Calculations on CH on Al/Ir-terminated IrAl(110) with rev-vdW-DF2 yield a total net Bader charge summed over the adsorbate atoms of -0.46 e, an adsorption-induced work function change at a coverage of one adsorbate per 1.02 nm² of -0.27 eV and an upper end of the adsorbate's harmonic vibrational spectrum of 3003 cm-1.
Calculations on the abstraction SiBr4(g) + SiCl3(g) → SiBr3(g) + SiBrCl3(g) with transition-state theory with Eckart tunneling on ωB97M-V//ωB97X-D3(BJ) yield a base-10 logarithm of the limiting high-pressure rate constant k_∞ in cm³ molecule⁻¹ s⁻¹ at 100 °C of -19.3, a base-10 logarithm of the limiting high-pressure rate constant k_∞ in cm³ molecule⁻¹ s⁻¹ at 200 °C of -18.2, a base-10 logarithm of the limiting high-pressure rate constant k_∞ in cm³ molecule⁻¹ s⁻¹ at 300 °C of -17.6 and a base-10 logarithm of the limiting high-pressure rate constant k_∞ in cm³ molecule⁻¹ s⁻¹ at 400 °C of -17.1.
Calculations on anatase TiO2:Al,Li (1 Al replacing Ti, 1 interstitial Li, 8-formula-unit cell) (lowest in energy of the arrangements tried, cell shape and volume relaxed, space group P222, parent anatase cell axes with a ≤ b) with LDA (remark: the same calculation in r2SCAN+rVV10 missed its lab check) yield an a-axis soft-mode frequency of 227 cm-1, a b-axis soft-mode frequency of 227 cm-1, a c-axis soft-mode frequency of 72 cm-1, a fraction of the a-axis ionic permittivity due to the soft mode of 0.16, a soft-mode fraction of the ionic dielectric tensor component ε_ion,bb of 0.16 and a c-axis soft-mode contribution normalized to the c-axis ionic dielectric constant of 0.30.
Calculations on a free-standing 0.65 nm thick (0001) film of Os [P63/mmc] (3 atomic layers, 300 K, current along [1-100]) with PBEsol + non-self-consistent spin-orbit coupling on rescaled r²SCAN geometries (remark: not checked against measurements) yield a G_ball/W of 12.0 G₀/nm, an area-specific ballistic conductance G_bal/A of 1.45 ×10¹⁵ S/m², a Sharvin conductance per unit area relative to the bulk value of 1.32 and a CRTA conductivity divided by the bulk value at identical τ of 1.10.
With transition-state theory on r²SCAN+rVV10, we obtain for the reaction C2H5O* → C2H5* + O* at a full inhibitor layer of ethanol (bound by EtOH → C2H5O* + ½ H2; 6.7 per nm²) on bare tungsten(110) (1.48 nm² of surface per supercell) (remark: this method missed its lab check on layers' densities and losses; a lower path may exist; the products may lie far above their lowest places) a log10(k_rev/s⁻¹) at 250 °C of -7.1.
With HSE06 on r²SCAN+rVV10 geometries, we obtain for polar Pca2₁ HfO2 with cation-site Al and anion-site F fractions of 3.12% and 1.56% respectively (σ = 0, Hf31AlO63F SQS (one configuration), homogeneous P reversal through P4_2/nmc) (remark: the tetragonal structure is distorted) a computed band gap (at the transition state) of 6.30 eV.
With rev-vdW-DF2, we obtain for Al(hfac)(CH3) adsorbed on Al-terminated θ-CuAl2(001) (hfac: hexafluoroacetylacetonate) a d_min(O–Al), adsorbate O to surface Al of 1.86 Å, a d_min(C–Al), adsorbate C to surface Al of 2.10 Å, a longest intra-adsorbate Al-C bond length of 2.47 Å, a longest intra-adsorbate Al-O bond length of 1.88 Å, an adsorbate O–C bond length of 1.53 Å and a length of the longest C-C bond within the adsorbed species of 1.53 Å.
With optB88-vdW//r²SCAN+rVV10, we obtain for tetrakis(tert-butoxo)hafnium adsorbed on a full inhibitor layer of 3-hexyne (bound by hexyne → C6H9* + ½ H2; 2.7 per nm²), less one molecule per cell, on bare Cu(111) (1.48 nm² cell) (remark: not checked against measurements) a molecular E_ads, negative for exothermic adsorption of -1.37 eV.
With PBEsol, we obtain for AlN (wurtzite), Ca content 8.33% and Ti content 8.33% of cation sites ((0001) layer biaxially strained by +3%, one quasi-random Al40Ca4Ti4N48 structure, one polar domain) (remark: the same calculation in r2SCAN+rVV10 missed its lab check) a d33,eff of a clamped film along the film normal of 13.85 pm/V.
With HSE06+rVV10 on r²SCAN+rVV10 geometries, we obtain for free-standing monolayer h-BN with a four-atom hole (one N and its three neighbours) whose 6 rim atoms each carry one H, plus one adsorbed Ga atom (remark: the same calculation in r2SCAN+rVV10 missed its lab check) a binding energy at the most stable site, relative to the free atom (positive = bound) of 0.47 eV, a transition-state energy for penetration relative to the free atom of 0.62 eV, an energy change from an adatom on the pristine sheet to the most stable site of -0.16 eV and an energy of the penetration transition state referenced to the adatom on the pristine sheet of 0.93 eV.
Calculations on the reaction SiMe3(NMe2) → SiMe3* + NMe2* (dissociative adsorption) on amorphous HfO2 with no terminating surface groups (simulation box cross-sectional area: 1.19 nm2) with HSE06-D3(BJ)//r²SCAN+rVV10 (remark: not checked against measurements; one patch of a glass that a learned potential made) yield a reactant E_ad (negative for exothermic adsorption) of -1.85 eV, a final-state energy referenced to the separated reactants of -2.56 eV and a reaction energy (from the separated reactants to the product, at the best site found) of -2.87 eV.
Calculations on an O atom (bonded to 2 In and 1 Ga; to 3 In and 1 Ga without the defect; 3.11 Å from the defect) at an O vacancy (charge +2; the missing O was bonded to 1 In and 3 Ga; nearest metals In at 2.0 Å, Ga at 2.3 Å, Ga at 2.5 Å, Ga at 2.6 Å and Ga at 2.9 Å) in amorphous oxide of In and Ga in the atomic ratio 1:1 with HSE06 on r²SCAN geometries (remark: such values missed their lab check; a learned potential made the glass) yield an electric quadrupole coupling constant C_Q of the O-17 nucleus of 4.68 MHz.
Calculations on cyclo[CH2CH2CH2CH2CH2CH2] adsorbed on Si-terminated C54-TiSi2(111) with rev-vdW-DF2 yield an internal C-C bond length of the adsorbate of 1.53 Å.
Calculations on Ge–Si oxidation by HO2⁻(aq) in SiGe modeled as the GeH(OH)2-SiH3 cluster (3 additional explicit water molecules, 1 M etchant, stepwise oxidation) with PBE0-D3(BJ)/SMD//B3LYP-D4 (remark: this method missed its lab check) yield a Gibbs free energy of association of the separated reactants into the reactant complex at 25 °C of 8.1 kJ/mol, a Gibbs free energy change at 25 °C from the separated reactants to transition state 1 (Si-O bond-forming step) of 21.4 kJ/mol, a free energy of the intermediate before bond cleavage with respect to the isolated reactants at 25 °C of 5.3 kJ/mol, a Gibbs energy of the second transition state relative to the separated reactants (Ge-O forms, Ge-Si breaks and O-O breaks, 25 °C) of 25.4 kJ/mol and a Gibbs free energy of the product complex relative to the separated reactants at 25 °C of -449.0 kJ/mol.
With DD-PBE0, we obtain for F on O's site in amorphous InGaZnO4 (at an O site originally bonded to Ga at 1.84 Å, Zn at 1.96 Å, In at 2.19 Å) (remark: a learned potential made the glass; not checked against measurements; one site in one model) a reaction energy ΔE for V_O (charge 0) + ½F2 → filled site (charge +1) with E_F at the conduction band minimum (negative if favourable) of -4.55 eV and a reaction energy ΔE for V_O (charge +2) + ½F2 → filled site (charge +1) with E_F at the conduction band minimum (negative if favourable) of -4.66 eV.
With harmonic transition-state theory on rev-vdW-DF2, we obtain for the transfer of one hydrogen atom from adsorbed (CH3)2NNH2 to the Mo/N-terminated β-Mo2N(001) surface to leave adsorbed CH3N(CH2)NH2 (remark: this method missed its lab check on barriers) a log₁₀ of the forward rate constant k_f (s⁻¹) at 200 °C of 7.2, a log₁₀ of the forward rate constant k_f (s⁻¹) at 300 °C of 8.1, a log₁₀ of the forward rate constant k_f (s⁻¹) at 400 °C of 8.8, a log10 of the backward rate constant in site⁻¹ s⁻¹ at 300 °C and unit coverages of 2.6 and a common logarithm of the reaction probability per molecule striking the surface from the gas at 300 °C of 0.0.